Computed values

When B2 NiMn (Pm-3m) is calculated with LDA (VWN), the net magnetic moment μ is 2.16 Bohr magnetons per atom. When Al3Cu2 (P-3m1) (+2% uniaxial strain along [11-20], other dimensions held) is calculated with HSE06 hybrid DFT, the electronic density of states near the Fermi level (within about 0.2 eV) is 0.224 states/eV per atom, the strain energy Es is 3.527 meV/atom and the uniaxial stress (tension positive) is 3.466 GPa. When Li5PS (P4/mmm) is calculated with SevenNet-l3i5 (machine-learned potential), the compression modulus is 51 GPa. When Pt2Nb3Ta3 (R32) is calculated with BLYP (remark: doubtful: the average over energy may be far from the value at the Fermi level itself, and can even change the other way), the electronic density of states near the Fermi level (within about 0.2 eV) is 1.209 states/eV per atom.